Simulation summary

We ran HSE on cation–anion codoped Pca2₁ ZrO2 (Sc on 6.25% of cation sites, H on 3.12% of anion sites) (unstressed, one Zr30Sc2O62H2 special quasi-random structure, single-domain, long axis labelled 1, positive 3 along the polarization relative to the fluorite parent phase) (remark: not checked against measurements) and found that its elastic constant C44 is 85 GPa, its elastic constant C55 is 80 GPa and its elastic constant C66 is 116 GPa.

When the polar Pca2₁ phase of Hf0.25Zr0.75O2 with 6.25 cat.% Sr and compensating vacancies on 3.12% of O sites (unstressed, one Zr23Hf7Sr2O62 special quasi-random structure, single-domain, long axis labelled 1, positive 3 along the polarization relative to the fluorite parent phase) is calculated with LDA (remark: not checked against measurements), the elastic constant C44 is 83 GPa, the elastic constant C55 is 78 GPa and the elastic constant C66 is 105 GPa.

When Pca21-phase HfO2 with calcium on 3.12% of its cation sites, 1.56% of its O sites vacant to compensate and a further 1.56% vacant without compensation (unstressed, one Hf31CaO62 special quasi-random structure, single-domain, long axis labelled 1, positive 3 along the polarization relative to the fluorite parent phase) is calculated with r²SCAN (remark: not checked against measurements), the elastic constant C44 is 90 GPa, the elastic constant C55 is 84 GPa and the elastic constant C66 is 121 GPa.

When the polar Pca2₁ phase of HfO2 with 6.25 cat.% Lu and compensating vacancies on 1.56% of O sites (Hf30Lu2O63 SQS (one configuration), (001) film, in-plane strain +2% biaxial, single domain, long axis labelled 1, polarization axis labelled 3 with its sense taken from the fluorite parent) is calculated with r²SCAN (remark: not checked against measurements), the elastic constant C44 is 84 GPa, the elastic constant C55 is 59 GPa and the elastic constant C66 is 98 GPa.

We ran GGA-PBEsol on the polar Pca2₁ phase of Hf0.25Zr0.75O2 with 12.5 cat.% Ga and compensating vacancies on 3.12% of O sites (unstressed, one Zr21Hf7Ga4O62 special quasi-random structure, single-domain, long axis labelled 1, positive 3 along the polarization relative to the fluorite parent phase) (remark: not checked against measurements; the polar phase is strongly distorted) and found that its elastic constant C44 is 62 GPa, its elastic constant C55 is 50 GPa and its elastic constant C66 is 74 GPa.

We ran r²SCAN+rVV10 on polar orthorhombic (Pca21) HfO2 with Si on 6.25% of the cation sites and Ti on 6.25% of the cation sites (unstressed, one Hf28Si2Ti2O64 special quasi-random structure, single-domain, long axis labelled 1, positive 3 along the polarization relative to the fluorite parent phase) (remark: not checked against measurements; the polar phase is strongly distorted) and found that its elastic constant C44 is 79 GPa, its elastic constant C55 is 32 GPa and its elastic constant C66 is 86 GPa.

We ran LDA on polar orthorhombic (Pca21) Hf0.25Zr0.75O2 with Mg on 6.25% of the cation sites and compensating vacancies on 3.12% of the O sites (stress-free, one quasi-random Zr23Hf7Mg2O62 cell, single domain, axis 1 the long one and 3 along the polarization as counted from fluorite) (remark: not checked against measurements) and found that its elastic constant C44 is 71 GPa, its elastic constant C55 is 76 GPa and its elastic constant C66 is 101 GPa.

When C-doped Pca2₁ Hf0.5Zr0.5O2 with C substituting on 1.56% of the anion sublattice and compensating O vacancies on 1.56% of O sites (unstressed, one Hf16Zr16CO62 special quasi-random structure, single-domain, long axis labelled 1, positive 3 along the polarization relative to the fluorite parent phase) is calculated with HSE (remark: not checked against measurements), the elastic constant C44 is 86 GPa, the elastic constant C55 is 76 GPa and the elastic constant C66 is 112 GPa.

When polar orthorhombic (Pca21) Hf0.5Zr0.5O2 with Ge on 6.25% of the cation sites and Ce on 6.25% of the cation sites (stress-free, one quasi-random Hf14Zr14Ge2Ce2O64 cell, single domain, axis 1 the long one and 3 along the polarization as counted from fluorite) is calculated with LDA (remark: not checked against measurements), the elastic constant C44 is 78 GPa, the elastic constant C55 is 71 GPa and the elastic constant C66 is 109 GPa.

When N/Cl anion-codoped Pca21 ZrO2, N on 1.56% and Cl on 1.56% of the anion sublattice (0 GPa, relaxed Zr32O62NCl supercell, single domain, 1-axis on the long axis, 3-axis on the polarization vector as defined from cubic fluorite) is calculated with r²SCAN+rVV10 (remark: not checked against measurements), the elastic constant C44 is 84 GPa, the elastic constant C55 is 86 GPa and the elastic constant C66 is 122 GPa.

We ran r²SCAN+rVV10 on the polar Pca2₁ phase of ZrO2 with 6.25 cat.% Ho and compensating vacancies on 1.56% of O sites (unstressed, one Zr30Ho2O63 special quasi-random structure, single-domain, long axis labelled 1, positive 3 along the polarization relative to the fluorite parent phase) (remark: not checked against measurements) and found that its elastic constant C44 is 82 GPa, its elastic constant C55 is 77 GPa and its elastic constant C66 is 111 GPa.

We ran LDA on polar o-phase HfO2 (Pca21, No. 29) with S at an anion-site fraction of 3.12% (0 GPa, relaxed Hf32O62S2 supercell, single domain, 1-axis on the long axis, 3-axis on the polarization vector as defined from cubic fluorite) (remark: not checked against measurements) and found that its elastic constant C44 is 84 GPa, its elastic constant C55 is 100 GPa and its elastic constant C66 is 140 GPa.

We ran r²SCAN+rVV10 on C-doped Pca2₁ HfO2 with C substituting on 3.12% of the anion sublattice and compensating O vacancies on 3.12% of O sites (0 GPa, relaxed Hf32C2O60 supercell, single domain, 1-axis on the long axis, 3-axis on the polarization vector as defined from cubic fluorite) (remark: not checked against measurements) and found that its elastic constant C44 is 90 GPa, its elastic constant C55 is 91 GPa and its elastic constant C66 is 128 GPa.

We ran r²SCAN+rVV10 on polar orthorhombic (Pca21) ZrO2 with Ca on 3.12% of the cation sites and W on 3.12% of the cation sites (stress-free, one quasi-random Zr30CaWO64 cell, single domain, axis 1 the long one and 3 along the polarization as counted from fluorite) (remark: not checked against measurements) and found that its elastic constant C44 is 85 GPa, its elastic constant C55 is 84 GPa and its elastic constant C66 is 121 GPa.

We ran r²SCAN on the polar Pca2₁ phase of HfO2 with 6.25 cat.% La and compensating vacancies on 1.56% of O sites (Hf30La2O63 SQS (one configuration), (001) film, in-plane strain 0% biaxial, single domain, long axis labelled 1, polarization axis labelled 3 with its sense taken from the fluorite parent) (remark: not checked against measurements) and found that its elastic constant C44 is 90 GPa, its elastic constant C55 is 78 GPa and its elastic constant C66 is 115 GPa.